DFT results

monoclinic InGaZnO4 (space group P2/m, #10), oxygen self-interstitial (O_i), cation-ordered cell, M = 1 μB at charge +1, M = 0 μB at charge 0 / HSE06 (remark: such barriers missed their lab check, and real ones can be far lower) / classical capture barrier from the configuration-coordinate curves (electron capture at charge +1): 0.09 eV
monoclinic ZrO2 (space group P2_1/c, #14), calcium atom occupying a zirconium lattice site (Ca_Zr), overall spin moment 0 μB when the defect charge is 0, 1 μB when it is -1 / HISS (remark: one charge is never the lowest (negative U); the carrier changes its orbital on the way; one vibration describes it poorly; the host also self-traps holes; such barriers missed their lab check, and real ones can be far lower) / classical capture barrier from the configuration-coordinate curves (hole capture at charge -1): 0.83 eV
GaN, germanium atom occupying a nitrogen lattice site (Ge_N), overall spin moment 1 μB when the defect charge is 0, 0 μB when it is -1 / r²SCAN (remark: from an extrapolated curve; such barriers missed their lab check, and real ones can be far lower) / classical capture barrier from the configuration-coordinate curves (hole capture at charge -1): 0.50 eV
m-HfO2, vacancy on the oxygen sublattice neighboring an indium atom occupying a hafnium lattice site (V_O–In_Hf), on O bonded to 3 Hf at 2.08 Å on average, magnetization 0 μB per cell at charge +1 and 1 μB per cell at charge 0 / HISS (remark: one charge is never the lowest (negative U); the host also self-traps holes; such barriers missed their lab check, and real ones can be far lower) / classical capture barrier from the configuration-coordinate curves (hole capture at charge 0): 1.76 eV / Marcus capture barrier (hole capture at charge 0): 1.47 eV
β-Ga2O3, arsenic atom occupying an oxygen lattice site (As_O), O site in a shell of 3 Ga, mean radius 1.87 Å, charge states +2 and +1 with net moments of 1 μB and 0 μB respectively, the +2 state being metastable / r²SCAN (remark: one charge is never the lowest (negative U); the carrier changes its orbital on the way; such barriers missed their lab check, and real ones can be far lower) / classical capture barrier from the configuration-coordinate curves (electron capture at charge +2): 0.43 eV / Marcus capture barrier (electron capture at charge +2): 0.69 eV
beta-Si3N4 (space group P6_3/m, #176), silicon self-interstitial (Si_i), total magnetic moment 1 μB for q = -3 and 0 μB for q = -4, metastable configuration at q = -4 / HISS (remark: an unsure charge correction; such barriers missed their lab check, and real ones can be far lower) / classical capture barrier from the configuration-coordinate curves (electron capture at charge -3): 0.03 eV / Marcus capture barrier (electron capture at charge -3): 0.03 eV
4H-SiC, carbon self-interstitial (C_i), total magnetic moment 2 μB for q = 0 and 1 μB for q = -1, metastable configuration at q = 0 / HSE06 (remark: from an extrapolated curve; such barriers missed their lab check, and real ones can be far lower) / classical capture barrier from the configuration-coordinate curves (hole capture at charge -1): 1.67 eV
alpha-quartz SiO2, interstitial carbon atom (C_i), overall spin moment 1 μB when the defect charge is -1, 0 μB when it is -2 / DD-r2SCAN (remark: such barriers missed their lab check, and real ones can be far lower) / classical capture barrier from the configuration-coordinate curves (electron capture at charge -1): 0.02 eV / Marcus capture barrier (electron capture at charge -1): 0.02 eV
Si, nitrogen substitutional (N_Si), overall spin moment 0 μB when the defect charge is +1, 1 μB when it is 0 / r²SCAN (remark: the carrier changes its orbital on the way; from an extrapolated curve; such barriers missed their lab check, and real ones can be far lower) / classical capture barrier from the configuration-coordinate curves (hole capture at charge 0): 0.10 eV / Marcus capture barrier (hole capture at charge 0): 0.02 eV
zinc blende SiGe, yttrium atom occupying a silicon lattice site (Y_Si), atomically ordered alloy, net magnetization 0 μB/cell (q = +1), 1 μB/cell (q = 0) / DD-r2SCAN (remark: a lower electronic state was found; one vibration describes it poorly; the carrier changes its orbital on the way; such barriers missed their lab check, and real ones can be far lower) / classical capture barrier from the configuration-coordinate curves (hole capture at charge 0): 0.05 eV
GaAs, vacancy on the arsenic sublattice (V_As), overall spin moment 0 μB when the defect charge is +1, 1 μB when it is 0 / HISS (remark: one charge is never the lowest (negative U); from an extrapolated curve; such barriers missed their lab check, and real ones can be far lower) / classical capture barrier from the configuration-coordinate curves (electron capture at charge +1): 0.01 eV / classical capture barrier from the configuration-coordinate curves (hole capture at charge 0): 0.85 eV
corundum (Al2O3), ruthenium atom occupying an aluminum lattice site (Ru_Al), overall spin moment 1 μB when the defect charge is -4, 0 μB when it is -5 / DD-r2SCAN (remark: one charge is never the lowest (negative U); an unsure charge correction; such barriers missed their lab check, and real ones can be far lower) / classical capture barrier from the configuration-coordinate curves (electron capture at charge -4): 0.00 eV / Marcus capture barrier (electron capture at charge -4): 0.00 eV
A-type La2O3, manganese atom occupying a lanthanum lattice site (Mn_La), overall spin moment 4 μB when the defect charge is 0, 5 μB when it is -1 / HSE06 (remark: a lower electronic state was found; the carrier changes its orbital on the way; one vibration describes it poorly; from an extrapolated curve; such barriers missed their lab check, and real ones can be far lower) / classical capture barrier from the configuration-coordinate curves (electron capture at charge 0): 0.06 eV
C-type Y2O3, vacancy on the oxygen sublattice (V_O), overall spin moment 0 μB when the defect charge is 0, 1 μB when it is -1 / DD-r2SCAN (remark: such barriers missed their lab check, and real ones can be far lower) / classical capture barrier from the configuration-coordinate curves (electron capture at charge 0): 0.00 eV / Marcus capture barrier (electron capture at charge 0): 0.00 eV